Calculated properties

Q: What does HSE give for Rh3GaO6 in R3?
A: The calculated minimum direct energy gap is 3.11 eV.

Q: What does r²SCAN+DMFT at 600 K give for NaNi4O5 in C2/m (double counting: following, bands: r2scan, kelvin: 600)?
A: The resistivity change with the assumed scattering rate scaled by 0.1 is 8 % and the paramagnetic-state electron thermal conductivity at 600 K from dynamical mean-field theory is 2.1 W/(m K).